Computed values

| formula | space group | theory | absorption cross section per particle volume (C_abs/V) for a small sphere immersed in water, 400 to 700 nm [μm²/μm³] | absorption cross section per particle volume (C_abs/V) for a small sphere immersed in water, 700 to 1350 nm [μm²/μm³] |
|---|---|---|---|---|
| Cu6GaGe (copper gallium germanide) | Pmm2 | DFT (r2SCAN) | 21 | 2.2 |